First-principles data

O7PSc3 (R3m) | r2SCAN (remark: has imaginary modes; without LO-TO splitting) | highest zone-center phonon frequency: 1049 cm-1
As4CaIn2Sr2 (C2/m) | r²SCAN+SOC (remark: The undoped crystal's own electrons and holes change the coefficient by 10 μV/K or more up to 10¹⁸ per cm³ at 600 K and up to 10¹⁹ at 900 K, and the second set's often at heavier doping and lower temperature too. Those values, of which some even have their sign reversed, hang on the gap, and on giving electrons and holes the same relaxation time. r2SCAN usually makes a gap too narrow. HSE06 gives these bands a gap of 0.73 eV) | undoped carriers of each sign (300 K): 2e+15 per cm³ | undoped carriers of each sign (600 K): 5.3e+17 per cm³ | undoped carriers of each sign (900 K): 4.8e+18 per cm³
Be4SeTe3 (P-4m2) | r2SCAN | elastic constant (C11): 131 GPa | elastic constant (C12): 18.9 GPa | elastic constant (C13): 41.2 GPa | elastic constant (C33): 107 GPa | elastic constant (C44): 55.3 GPa | elastic constant (C66): 33.7 GPa
KO2Sc (R-3m) | r2SCAN | rms displacement at 298 K (K, c): 0.089 Å | rms displacement at 298 K (K, perpendicular to c): 0.098 Å | rms displacement at 298 K (Sc, c): 0.070 Å | rms displacement at 298 K (Sc, perpendicular to c): 0.062 Å | rms displacement at 298 K (O, c): 0.075 Å | rms displacement at 298 K (O, perpendicular to c): 0.073 Å
titanium aluminum carbide 312 MAX phase, at a temperature of 300 K | r2SCAN (remark: metallic, and in good metals electrons carry most of the heat; the lattice part leaves out scattering by electrons, so may be too high) | electronic thermal conductivity by Wiedemann Franz at 300 K: 43 W/(m K) | lattice thermal conductivity (a): 42 W/(m K) | lattice thermal conductivity (b): 42 W/(m K) | lattice thermal conductivity (c): 18 W/(m K); vs measured: thermal conductivity = 40 W/(m K) (hexagonal MAX phase, ceramic, 298 K), thermal conductivity = 14.6 W/(m K) (ceramic, along c)
B2CS (I-42d) | r2SCAN | vibrational free energy (50 K): 119 meV/atom | vibrational free energy (100 K): 119 meV/atom | vibrational free energy (200 K): 117 meV/atom | vibrational free energy (298 K): 112 meV/atom | vibrational free energy (600 K): 71 meV/atom | vibrational free energy (1000 K): -32 meV/atom
aluminum monoxycarbide (R-3m) | r²SCAN+SOC (remark: The undoped crystal's own electrons and holes change the coefficient by 10 μV/K or more up to 10¹⁸ per cm³ at 900 K, and the second set's often at heavier doping and lower temperature too. Those values hang on the gap, and on giving electrons and holes the same relaxation time. r2SCAN usually makes a gap too narrow. HSE06 gives these bands a gap of 1.76 eV) | undoped Seebeck coefficient with scattering by density of states (900 K): -665 μV/K
strontium hydride bromide (P4/nmm) | r2SCAN | isochoric specific heat at 298 K: 0.333 J/(g K)
Ag6CrO8Si (I4_1/amd) | HSE06+SOC | undoped carriers of each sign (600 K): 9e+16 per cm³ | undoped carriers of each sign (900 K): 1.5e+18 per cm³
Ba2InOsO6 (Fm-3m) | r2SCAN (remark: without LO-TO splitting) | highest zone-center phonon frequency: 792 cm-1
AsCu3S3Se (Cm) | r2SCAN | highest mode slope: 7.2 cm-1/GPa | highest mode Gruneisen parameter: 1.78 | least Gruneisen parameter of modes from 50 cm-1: -1.3 | bulk modulus: 77 GPa
hexagonal Al4C4Si | r2SCAN | band gap's slope at 300 K: -0.33 meV/K | band gap's zero point shift: -224 meV | band gap's shift at 300 K: -275 meV | band gap's change from 0 to 300 K: -51 meV | mean electronic permittivity: 7.10
scheelite-type barium tungstate, at a temperature of 600 K | r2SCAN | median free path (heat carriers): 9.6 nm | median speed (heat carriers): 1.9 km/s | median lifetime (heat carriers): 4.1 ps
As4CdSn2Zn (I-4) | HSE06+SOC | undoped Seebeck coefficient with scattering by density of states (300 K): -720 μV/K | undoped Seebeck coefficient with scattering by density of states (600 K): -337 μV/K | undoped Seebeck coefficient with scattering by density of states (900 K): -213 μV/K
CaO4V2 (C222_1) | r²SCAN+U | rms displacement along one axis at 0 K (Ca): 0.044 Å | rms displacement along one axis at 0 K (V): 0.037 Å | rms displacement along one axis at 0 K (O): 0.052 Å
Gd3InO6 (R-3), at a temperature of 300 K | r2SCAN | lattice thermal conductivity (a): 11 W/(m K) | lattice thermal conductivity (b): 11 W/(m K) | lattice thermal conductivity (c): 9.7 W/(m K)